Within PBEsol, ZrNbMn₄ intermetallic (F-43m, No. 216) (spins parallel) is found to have a density of states within about 0.2 eV of the Fermi level of 1.270 states/eV per atom, a spin polarisation near the Fermi level of 14.36 % and a largest spin moment on one atom of 0.781 μB.

Within HSE06, LaPtPb2Si (I4mm) is found to have a volume of 25 Å³/atom.